Computed values

According to r2SCAN+U, V2Al3Y3O12 (Ia-3d) has a density of 4.70 g/cm³ and an energy above competing phases of -4 meV/atom.

At the r2SCAN level, Ga3Fe3Ge2 (P-1) shows a formation energy of 0.08 eV per atom.